Calculated properties

| Formula | System | Method | Remark | Work function φ [eV] |
|---|---|---|---|---|
| Ge1 Se1 Te1 | nanosheet, biaxial strain ε_∥ = +1% | HSE12s | - | 5.58 |
| Pt1 Se2 Te2 W1 | nanosheet | r²SCAN | doubtful | 4.71 |
| zirconium selenide (ZrSe3) | nanosheet | LDA | - | 5.32 |
| H2CoO2 | sheet, spins 120° order | rev-vdW-DF2 | - | 2.20 |
| tungsten molybdenum rhenium sulfide (WMo2ReS8) | nanosheet, uniaxial ε = -2% along the shortest lattice translation | LDA | - | 4.29 |
| tantalum sulfide (TaS2) | nanosheet, in-plane uniaxial ε = +1.2%, ⊥ shortest lattice translation | GGA-PBEsol | - | 5.96 |
| ordered GeS1.5Te0.5 | nanosheet, biaxial strain ε_∥ = -0.8% | r2SCAN+rVV10 | - | 5.30 |
| Bi1 Ge1 Sb1 Te4 | nanosheet, biaxial strain ε_∥ = +3.6% | LDA | doubtful | 5.50 |
| Hf1 S2 Se2 Ta1 | nanosheet | LDA | - | 5.24 |
| S1 Se3 Sn1 Zr1 | nanosheet, in-plane uniaxial ε = +1%, ⊥ shortest lattice translation | GGA-PBEsol | doubtful | 5.86 |
| TaSSe | sheet | LDA | doubtful | 5.94 |
| ordered W0.5Mo0.5Te2 | nanosheet | optB88-vdW | - | 4.71 |
| Pt1 Se1 Te1 | nanosheet | LDA | - | 4.99 |
| copper chloride (CuCl2) | nanosheet | LDA | doubtful | 6.76 |
| niobium tin selenide (NbSnSe4) | nanosheet, biaxial strain ε_∥ = +3% | LDA | - | 5.83 |
| plutonium chloride (PuCl3) | nanosheet | GGA-PBEsol | doubtful | 5.52 |
| As1 Cr1 S4 | nanosheet, at the lattice parameters of CrPS4 | LDA | - | 5.48 |
| AmOBr | sheet, +0.75% biaxial strain in its plane | r²SCAN | doubtful | 5.71 |
| ordered TiS0.5Se1.5 | nanosheet | r²SCAN | - | 5.48 |
| molybdenum telluride (MoTe2) | nanosheet | mBEEF | - | 4.82 |
| VF3 | sheet | GGA-PBEsol | - | 5.67 |
| VOCl | sheet | BLYP | - | 5.16 |
| molybdenum rhenium selenide (MoReSe4) | nanosheet | GGA-PBEsol | - | 4.34 |
| titanium tin selenide (TiSn3Se8) | nanosheet | GGA-PBEsol | - | 5.70 |